DFT results

IrLa2Ba in R-3m, +1% biaxial strain in the (0001) plane | r²SCAN+SOC (remark: doubtful) | avg. Fermi velocity vF 2.909 10⁵ m/s
triniobium aluminide in P4/mmm | DFT (LDA) (remark: doubtful) | avg. Fermi velocity vF 3.449 10⁵ m/s
InBi in P-6m2, +2% uniaxial strain along [0001] | WC | avg. Fermi velocity vF 9.311 10⁵ m/s
ReFe2Al in F-43m, on the lattice of MnFe2Al | DFT (LDA) | avg. Fermi velocity vF 2.220 10⁵ m/s | electron spin polarization in an energy window around EF -48.14 %